Simulation summary

[HSE06] Ga3SbAs2 [P3m1]: theoretical HOMO-LUMO gap = 0.118 eV
[HSE06] alpha-V2O5(010) surface, thickness t = 17.3 Å: E_vac − E_VBM = 7.6 eV
[PBEsol] MoW2Si6(001) surface [C222, #21], thickness t = 13.2 Å: workfunction = 4.3 eV
[rVV10] AgNO2 [Imm2, #44], substitutional sulfur on the nitrogen site (S_{N}), 1/8 substitution: substitutional energy = -1.6 eV